* a-InGaZnO4 (cooling rate 270 K/ps), O atom (neighbours Ga at 1.99 Å (which has 5 O), In at 2.06 Å (4 O), In at 2.07 Å (5 O); 3.16 Å from the defect) at an O vacancy (charge 0; the missing O was bonded to 2 In, 1 Ga and 1 Zn; nearest metals Zn at 1.8 Å, In at 1.9 Å, In at 2.7 Å, Ga at 3.3 Å and Ga at 3.5 Å): r²SCAN with a full core hole (remark: such values missed their lab check; a learned potential made the glass; includes a lasting rearrangement of the glass) chemical shift of the O K absorption edge onset vs. the same atom with the defect absent -0.55 eV, O K-edge XAS centroid shift vs. the same atom in the defect-free structure 0.14 eV